MACE-MPA-0 (machine-learned potential) run on Hf2Ni2AlAs (space group No. 122), uniaxially strained by +1% along [001] finished: volume = 17.0 Å³ per atom